Computed values

According to r2SCANh, Mg₁₆S₁₅Br [I4̄3m, cubic] has a net magnetic moment of 0.00 μB per atom.

At the GW (G0W0@r2SCAN) level, Cs₂AgNbSe₄ [Fddd, orthorhombic] (start: r²SCAN) shows a computed band gap of 3.27 eV.

At the r2SCAN meta-GGA level, UAuGa₅ [P4/mmm, tetragonal] shows a bulk modulus of 91 GPa.

According to r2SCAN meta-GGA, rhombohedral AlF₃ (no spin) has a density of 3.25 g/cm³ and a cohesive energy of 5.43 eV/atom. Measurements on AlF3 (R-3c) find a density of 3.07 g/cm³ (288 to 298 K) and a cohesive energy of 5.35 eV per atom (heats of formation).

According to DFT (PBEsol), Hf₂Al₄C₅ [R3̄m, rhombohedral] has a shear modulus of 134 GPa and a Young's modulus of 327 GPa.

According to r2SCAN meta-GGA, kappa-Hf₉W₄B has a formation energy of -0.17 eV per atom.

At the r2SCAN+rVV10 level, Zr3GeO8 [I-42m] shows a formation energy of -3.34 eV per atom.

According to r2SCAN+rVV10, rock-salt YTe [Fm-3m] has a formation energy of -1.54 eV per atom.